Computed values

* Ba2Sn3 (#64): r²SCAN DOS at E_F with SOC 0.60 per eV per atom
* Pt5AgAs (#123): r²SCAN DOS at E_F with SOC 0.71 per eV per atom
* Pd4Au3Al2 (#12): r²SCAN DOS at E_F with SOC 0.32 per eV per atom
* EuBi2 (#141): r2SCAN+rVV10 DOS at E_F with SOC 0.50 per eV per atom